Simulation summary

Task: estimate the hybrid DFT (HSE06) result for N_O in amorphous In-Zn oxide (In:Zn = 1:2) (site: O, original bond lengths: O–Zn 1.95 and 2.03 Å, O–In 2.12 and 2.51 Å) (remark: a learned potential made the glass; not checked against measurements, and a related check on crystals missed; a single hole may be bound too weakly; one site in one model; includes a lasting rearrangement of the glass).
Answer: effective electron correlation energy (U) 0.15 eV

Task: estimate the vdW-DF2 result for dichloro(tetramethylethylenediamine)cobalt adsorbed on bare Cu(111) (1.14 intact molecules per nm²) (remark: partly dissociated, with a bond stretched by over 18%; at best metastable, as a reacted form is lower in r2SCAN+rVV10).
Answer: shortest Co_ads–Cu_surf bond distance 2.62 Å